the reaction CH2C(O)CHC(C)O* → CC(O)CHCO* + CH2* on Co(0001) was studied in optB88-vdW//rev-vdW-DF2 (remark: not checked against measurements), where its energy change of the surface reaction, each species adsorbed on its own equals 0.77 eV. The reaction GaCH3(g) → GaCH3* (adsorption of a growth species) on clean InP(001)-(2×4) with surface heterodimers (lateral cell area of 2.77 nm²) was studied in RPBE//r²SCAN+rVV10 (remark: not checked against measurements; a bond of the slab itself opens), where its adsorption energy (negative values indicate binding) equals -1.14 eV. An N atom (bonded to 2 Al at 1.91 Å and 2 Ga at 1.97 Å; 1.0 Å into the Al0.5Ga0.5N from the interface at the Ga face (0001) of GaN) in a stack of Al0.5Ga0.5N/GaN(0001) with the Al0.5Ga0.5N coherently strained to the substrate was studied in HSE06 ΔSCF (remark: atoms' shifts narrowly missed their lab check; one small model of the interface; the alloy is an ordered stand-in; includes this model's interface dipole), where its N 1s XPS peak shift toward higher binding energy from the average position inside the GaN equals 0.04 eV. A Cl atom (bonded to Mo, and to Hf of the surface; Cl-Mo 2.77 Å, Cl-surface Hf 2.56 Å) of intact adsorbed MoOCl4 on OH-terminated m-HfO2(-111) (terminal OH: 2.3 nm⁻², bridging OH: 2.3 nm⁻²) (at a coverage of 0.76/nm²) was studied in r²SCAN ΔSCF on r²SCAN+rVV10 geometries (remark: its lab check passed, but had no case like this; partly dissociated, with a bond stretched by over 18%; a bond of the surface opens), where its BE(Cl 2p3/2) relative to E_vac of the surface prior to adsorption (single-line experimental calibration) equals 203.40 eV. the gas-phase reaction e + YBr → Y⁺ + Br + 2e was studied in r²SCAN-D4//ωB97X-D3(BJ) (remark: not checked against measurements; includes a large, rough spin-orbit shift; a ground state's spin is unsure), where its minimum energy thermochemically required for the reaction at 0 K equals 10.48 eV. Within scalar-relativistic r²SCAN, the Na–Kr pair (neutral atoms, isolated) (lowest-energy state found, with respect to the isolated atoms) (remark: not checked against measurements) is found to have a pair potential V(r) at r = 3 Å of 0.122 eV, a pair potential V(r) at r = 3.25 Å of 0.069 eV and a pair potential V(r) at r = 3.5 Å of 0.038 eV. Within PBEsol, diffusion of the Al self-interstitial along the coincidence interface of CoAl(110) with Si-terminated 3C-SiC(111) (8:11 surface unit cells, twist angle 12.4°, in-plane strain in SiC of 3.1% and -3.3%) (remark: the same calculation in r2SCAN missed its lab check; an idealized interface; metastable, as the host can rebuild around the defect; not relaxed in its magnetic state; the defect's lowest form includes an antisite, and might come apart; the interface was relaxed in a higher electronic state) is found to have an energy change on moving the defect from bulk CoAl to the boundary (negative if energetically favourable) of -5.00 eV. The model's 97 Si atoms bonded to four Si in the Si in a stack of Si(001) with an overlayer of Si4O5N2 was studied in PBEsol on HSE06 geometries (remark: atoms' shifts narrowly missed their lab check; one small model of the interface; the frozen core made Si's shifts 12% too large in test molecules), where its mean Si 2p chemical shift (initial state) from the average binding energy in the bulk-like Si region equals -0.03 eV, its minimum Si 2p binding-energy shift in the initial-state approximation, referenced to the mean line inside the silicon equals -0.61 eV and its upper end of the range of initial-state Si 2p BE shifts from the mean line inside the Si equals 0.44 eV. Within transition-state theory on ωB97M-V//r²SCAN+rVV10, the reaction N-H* + HfCl4 → N-HfCl3* + HCl at a full inhibitor layer of acetylacetone (enol) (bound by Hacac + NH2* → C5H7O2* + NH3; 3.4 per nm²) on a-Si3N4 with an areal density of 4.3 per nm² for NH2 and 4.3 per nm² for NH (A = 1.16 nm², P = 10 Pa) (remark: not checked against measurements; an unconfirmed saddle; its edge-sharing tetrahedra may be unusually reactive; one patch of a glass that a learned potential made; the slab has a lower form; with estimated vibrations) is found to have an Arrhenius activation energy referenced to the adsorbed state at 250 °C of 2.82 eV, a log10(k/s⁻¹) from the adsorbed state at 250 °C of -14.1 and a log10 of the probability of reaction per gas-surface collision at 250 °C of -19.1. polar orthorhombic (Pca21) Hf0.5Zr0.5O2 with Zn on 6.25% of the cation sites and compensating vacancies on 3.12% of the O sites (0 GPa, Hf15Zr15Zn2O62 quasirandom supercell, single configuration, single domain, 1-axis on the long axis, 3-axis on the polarization vector as defined from cubic fluorite) was studied in HSE06 (remark: not checked against measurements), where its stiffness tensor element c44 equals 77 GPa, its stiffness tensor element c55 equals 71 GPa and its stiffness tensor element c66 equals 99 GPa. Al2O3 (R-3c) (corundum-type structure, in shear on (0001) along [-1100], other stresses relaxed) was studied in r2SCAN, where its strain energy at 1.4% shear strain equals 0.8 meV atom⁻¹, its strain energy at 3.5% shear strain equals 4.9 meV atom⁻¹, its strain energy at 7% shear strain equals 19.6 meV atom⁻¹, its strain energy at 10.5% shear strain equals 43.5 meV atom⁻¹, its strain energy at 14% shear strain equals 75.7 meV atom⁻¹ and its strain energy at 17.5% shear strain equals 114.3 meV atom⁻¹. Within r²SCAN+rVV10, a freestanding (110)-oriented cubic Fm-3m ZrO2 thin film with a thickness of 8 cation layers (after adsorption of 3 H2O per 36 Å² on each of the two surfaces) (remark: not checked against measurements; the film left that phase as it relaxed, and what it became depends on the search; some molecules are loosely bound and turn easily; sensitive to the arrangement of H; the k-mesh can miss a band edge) is found to have a mean IE of the two faces of 7.29 eV, an EA (average of both surfaces) of 2.49 eV and a calculated E_g (counting any surface states) of 4.79 eV.